Computed values

- Ru(0001) with a quarter monolayer of atomic oxygen adsorbed at hcp hollows in a (2×2) arrangement, surface Ru atom (bonded to H and 9 Ru; 1.2 Å below the adsorbate-free surface's top heavy atom) beside intact adsorbed AlH3(NMe3), adsorbate coverage of 0.99 per nm²: r²SCAN+rVV10 (remark: at best metastable, as a reacted form is lower) d(Ru–H) 1.68 Å, shortest Ru–Ru bond length 2.58 Å, Ru-Ru bond length (max) 2.74 Å
- bare RuAl(110), surface Ru atom (bonded to H, 6 Al and 4 Ru, and to C and Ru of the adsorbate; 0.1 Å above the adsorbate-free surface's top heavy atom) beside intact adsorbed Ru(EtCp)2, coverage 1.00 per nm²: r²SCAN+rVV10 (remark: partly dissociated, with a bond stretched by over 18%; at best metastable, as a reacted form is lower) d(Ru–H) 1.90 Å, min. Ru-Al bond distance 2.57 Å, longest Ru–Al bond 2.67 Å, shortest Ru–Ru bond length 2.99 Å, Ru-Ru bond length (max) 3.05 Å, surface–adsorbate Ru–C bond length 2.24 Å